{"compound": "the reaction AlH(CH3)2Br* → AlH(CH3)Br* + CH3* on Al3Ta(110)", "method": "non-spin-polarized r2SCAN+rVV10//rev-vdW-DF2", "remark": "the same calculation in rev-vdW-DF2 missed its lab check; these minima needn't be the lowest", "forward activation energy from the local minimum immediately preceding the transition state [eV]": 0.057, "reverse reaction barrier, Eb,rev, from the minimum reached by downhill relaxation from the TS to the product side [eV]": 0.045}
{"compound": "CH2OH* dissociation into CH2* and OH* on Rh(111)", "method": "non-spin-polarized r2SCAN+rVV10//rev-vdW-DF2 in VASP", "remark": "the same calculation in rev-vdW-DF2 missed its lab check; these minima needn't be the lowest", "forward activation energy from the local minimum immediately preceding the transition state [eV]": 0.934, "reverse reaction barrier, Eb,rev, from the minimum reached by downhill relaxation from the TS to the product side [eV]": 1.265}
{"compound": "splitting of SiH2* into SiH* and H* on the TaSi2(10-12) facet", "method": "non-spin-polarized r2SCAN+rVV10//rev-vdW-DF2 in VASP", "remark": "the same calculation in rev-vdW-DF2 missed its lab check; these minima needn't be the lowest", "forward activation energy from the local minimum immediately preceding the transition state [eV]": 0.029, "reverse reaction barrier, Eb,rev, from the minimum reached by downhill relaxation from the TS to the product side [eV]": 0.136}
{"compound": "the reaction CH3C(CH)C(CH3)CHO* → CH3C(C)C(CH3)CHO* + H* on Ru(10-15)", "method": "non-spin-polarized r2SCAN+rVV10//rev-vdW-DF2 in VASP", "remark": "the same calculation in rev-vdW-DF2 missed its lab check; these minima needn't be the lowest", "forward activation energy from the local minimum immediately preceding the transition state [eV]": 0.066, "reverse reaction barrier, Eb,rev, from the minimum reached by downhill relaxation from the TS to the product side [eV]": 0.795}
{"compound": "reaction AlH3(N(CH3)3)* → AlH2(N(CH3)3)* + H* on IrAl(110)", "method": "non-spin-polarized r2SCAN+rVV10//rev-vdW-DF2 in VASP", "remark": "the same calculation in rev-vdW-DF2 missed its lab check; these minima needn't be the lowest", "forward activation energy from the local minimum immediately preceding the transition state [eV]": 0.180, "reverse reaction barrier, Eb,rev, from the minimum reached by downhill relaxation from the TS to the product side [eV]": 0.012}
{"compound": "splitting of MoCl2* into MoCl* and Cl* on the Mo3Si(110) facet", "method": "non-spin-polarized r2SCAN+rVV10//rev-vdW-DF2 in VASP", "remark": "the same calculation in rev-vdW-DF2 missed its lab check; these minima needn't be the lowest", "forward activation energy from the local minimum immediately preceding the transition state [eV]": 0.084, "reverse reaction barrier, Eb,rev, from the minimum reached by downhill relaxation from the TS to the product side [eV]": 0.163}
{"compound": "the reaction CH3N* → CH2N* + H* on TiSi(210)", "method": "non-spin-polarized r2SCAN+rVV10//rev-vdW-DF2", "remark": "the same calculation in rev-vdW-DF2 missed its lab check; these minima needn't be the lowest", "forward activation energy from the local minimum immediately preceding the transition state [eV]": 0.791, "reverse reaction barrier, Eb,rev, from the minimum reached by downhill relaxation from the TS to the product side [eV]": 0.141}
{"compound": "reaction RuH(PF3)* → Ru(PF3)* + H* on CsCl-type RuSi(110)", "method": "non-spin-polarized r2SCAN+rVV10//rev-vdW-DF2 in VASP", "remark": "the same calculation in rev-vdW-DF2 missed its lab check; these minima needn't be the lowest", "forward activation energy from the local minimum immediately preceding the transition state [eV]": 0.690, "reverse reaction barrier, Eb,rev, from the minimum reached by downhill relaxation from the TS to the product side [eV]": 0.111}
{"compound": "the reaction CH3CCH* → CH3CC* + H* on CoSi(100)", "method": "non-spin-polarized r2SCAN+rVV10//rev-vdW-DF2", "remark": "the same calculation in rev-vdW-DF2 missed its lab check; these minima needn't be the lowest", "forward activation energy from the local minimum immediately preceding the transition state [eV]": 0.565, "reverse reaction barrier, Eb,rev, from the minimum reached by downhill relaxation from the TS to the product side [eV]": 0.111}
{"compound": "reaction NH2* + O* → NH* + OH* on CoSi2(110)", "method": "non-spin-polarized r2SCAN+rVV10//rev-vdW-DF2", "remark": "the same calculation in rev-vdW-DF2 missed its lab check; these minima needn't be the lowest", "forward activation energy from the local minimum immediately preceding the transition state [eV]": 0.801, "reverse reaction barrier, Eb,rev, from the minimum reached by downhill relaxation from the TS to the product side [eV]": 0.097}
{"compound": "the reaction NHNH* → NHN* + H* on Mo(321)", "method": "non-spin-polarized r2SCAN+rVV10//rev-vdW-DF2 in VASP", "remark": "the same calculation in rev-vdW-DF2 missed its lab check; these minima needn't be the lowest", "forward activation energy from the local minimum immediately preceding the transition state [eV]": 0.385, "reverse reaction barrier, Eb,rev, from the minimum reached by downhill relaxation from the TS to the product side [eV]": 1.481}
{"compound": "reaction Ir(MeCp)* → Ir(cyclo[C(CH2)CHCHCHCH])* + H* on Ir(111)", "method": "non-spin-polarized r2SCAN+rVV10//rev-vdW-DF2", "remark": "the same calculation in rev-vdW-DF2 missed its lab check; these minima needn't be the lowest", "forward activation energy from the local minimum immediately preceding the transition state [eV]": 1.023, "reverse reaction barrier, Eb,rev, from the minimum reached by downhill relaxation from the TS to the product side [eV]": 0.066}